Simulation summary

Q: What does r²SCAN give for KGaO2 (potassium metagallate) [No. 61]?
A: The energy gain upon hole self-trapping is 0.78 eV and the energy of the self-trapped hole level above the valence band maximum is 1.98 eV.

Q: What does r²SCAN+rVV10 give for Hf2Rb4B7N7F12 [No. 143] (remark: no self-trapped carrier was found)?
A: The energy gain upon hole self-trapping is 0.00 eV.

Task: estimate the r²SCAN result for anticotunnite lithium oxide.
Answer: energy gain upon hole self-trapping 0.62 eV and energy of the self-trapped hole level above the valence band maximum 1.99 eV

Task: estimate the r²SCAN result for CuK4Cl5 [No. 12].
Answer: energy gain upon hole self-trapping 1.15 eV and energy of the self-trapped hole level above the valence band maximum 1.97 eV